Calculated properties

Within rev-vdW-DF2//r²SCAN+rVV10, the etch step (*N)2(*NH)Si(NH2) + HF(g) + HF(g) → (*N)(*NH)SiF(NH2) + *NH + HF(g) (HF breaking the Si-N back bond (to *N), with a second HF as the proton's relay) on β-Si<sub>3</sub>N<sub>4</sub>(0001) surface with 6.0 NH<sub>2</sub> and 6.0 NH groups per nm² (A = 1.50 nm² per surface cell) (remark: r2SCAN+rVV10 missed its lab check on barriers; a higher saddle may lie on the way; the saddle covers only a later part of the step; the saddle covers only part of the step) is found to have a backward barrier from an intermediate of 0.08 eV.
The reaction O-H* + SiMe3(NMe2) → O-SiMe3* + HNMe2 (first ligand exchange) on α-quartz SiO<sub>2</sub>(10-10) with 7.6 vicinal silanols per nm² (lateral cell area of 1.31 nm²) was studied in ωB97M-V//r²SCAN+rVV10 (remark: r2SCAN+rVV10 missed its lab check on barriers; a barrierless path may exist; a higher saddle may lie on the way; a lower path may exist; other bonds change too; the saddle covers only a later part of the step; the saddle covers only part of the step), where its reverse barrier height with respect to the products in their adsorbed state equals 1.58 eV.